First-principles data

Task: estimate the PET-OMat-S (machine-learned potential) result for CoFe3PdNi in Pm.
Answer: heat of formation 0.01 eV atom⁻¹

Task: estimate the PBEsol result for AlAg in P-6m2 (1 + 1 superlattice).
Answer: elastic Debye temperature θD 303.5 K

Q: What does MACE-MPA-0 (machine-learned potential) give for Ta4MoWFe2 in P4/mmm (1 + 1 superlattice)?
A: The bulk modulus B is 274 GPa.

Task: estimate the MS-B86bl result for PtMn4 in I4/m (remark: not the ground state; doubtful).
Answer: cell volume per atom 11.3 Å^3/atom

Q: What does PBEsol give for HfBi2 in P4/nmm?
A: The cell volume per atom is 26.3 Å^3/atom.

Task: estimate the PBEsol result for Sc2AuCd in P4/mmm.
Answer: density of states within about 0.4 eV of the Fermi energy 0.924 states/eV per atom

Q: What does PBEsol give for UCo2Pt2Sn in Imm2 (1 + 1 superlattice) (remark: doubtful)?
A: The total magnetic moment per atom is 0.06 Bohr magnetons per atom.

Q: What does BEEF-vdW give for ScIr2Ge in I4/mmm?
A: The density of states within about 0.4 eV of the Fermi energy is 0.253 states/eV per atom.